GGA-PBE gives the (001) surface of KO4Cl (Pnma) (3.7 Å film) a γ$_{surf}$ of 0.10 J m⁻². GGA-PBEsol predicts that a C40 niobium disilicide(0001) slab (No. 181) (slab thickness = 13.1 Å) has a DOS near E$_F$ (about ±0.2 eV) of 0.647 states/eV per atom. optB88-vdW gives W$_2$Mo (No. 139) a DOS near E$_F$ (about ±0.2 eV) of 0.537 states/eV per atom. GGA-PBEsol predicts that Cu$_3$Cd$_3$P$_4$ (No. 215) has a mean atomic volume of 18.3 Å³ per atom. r²SCAN predicts that the (100) surface of CoAgSn2 (Pmn21) (3.9 Å film) has a DOS near E$_F$ (about ±0.2 eV) of 0.695 states/eV per atom. PET-OMat-S (machine-learned potential) gives an In$_2$NSb(11-20) slab (No. 160) (slab thickness = 3.9 Å) a γ$_{surf}$ of 0.16 J m⁻². GGA-PBE gives the (11-20) surface of PbSiGe2 (R3m) (6.3 Å film) a mean nearest-neighbour distance of 2.484 Å, a film thickness (nucleus to nucleus) of 5.251 Å and a shortest interatomic distance of 2.374 Å. GGA-PBEsol predicts that an Ag$_3$In$_2$BiO$_6$(010) slab (No. 12) (slab thickness = 5.1 Å) has an electron affinity of 3.76 eV. MACE-MPA-0 (machine-learned potential) gives the point defect V$_{\mathrm{Ca}}^{0}$ in CaAg (No. 63) (Ca-rich limit, 24-atom supercell) a formation energy of 1.87 eV. r²SCAN gives the point defect C$_{\mathrm{N}}$ (site 2 of 2) in In$_3$NP$_2$ (No. 6) (1 out of 4) a calculated HOMO-LUMO gap of 0.000 eV. GGA-PBE gives Sc$_2$AlIn$_3$N$_6$ (No. 12) (remark: doubtful: it includes the strain energy of another functional's geometry) an E$_{form}$ of -0.74 eV/atom. MACE-MPA-0 (machine-learned potential) predicts that SnSiGe$_2$ (No. 160) has a mean atomic volume of 25.3 Å³ per atom. GGA-PBEsol gives the point defect Fe$_{\mathrm{Co}}^{0}$ in Co$_2$FeSi (No. 225) (calculated in a cell of 32 atoms) (remark: doubtful) a DOS near E$_F$ (about ±0.4 eV) of 0.728 states/eV per atom and a spin polarisation near the Fermi level of -42.36 %. HSE predicts that YIn$_3$Ga$_3$AlN$_8$ (No. 6) (remark: doubtful: it includes the strain energy of another functional's geometry) has an energy relative to the composition-weighted average of In$_4$Ga$_3$AlN$_8$ and Y$_4$Ga$_3$AlN$_8$ in their Pm forms of 7.786 meV/atom. PBE+D3(BJ) gives InVSe$_4$ (No. 10) a calculated band gap E$_g$ of 0.00 eV. GGA-PBE predicts that the (100) surface of TaW (Cmmm) (4.9 Å film) has a γ$_{surf}$ of 3.41 J m⁻².